Simulation summary

Zn4Ag3 (space group No. 139) by HISS → computed band gap 0.00 eV
Ti2IrSi2 (space group No. 71) by LAK → density of states within about 0.2 eV of the Fermi level 0.741 states/eV per atom